Computed values

formula; system; method; remark; ground-state partial charge on Ir from Bader analysis [e]; QTAIM charge of Ir in the presence of the core hole, including the hole's charge [e]
p(2×2)-O/Ir(111) (0.25 ML, fcc hollow); "surface Ir atom (bonded to O and 9 Ir, and to Hf of the adsorbate; 1.3 Å below the adsorbate-free surface's top heavy atom) beside reacted HfI4 (split into HfI3 (on Ir and O) and I (on Ir)), coverage 0.98 per nm²"; r2SCAN on r2SCAN+rVV10 geometries; other products may be lower; -0.01; -0.15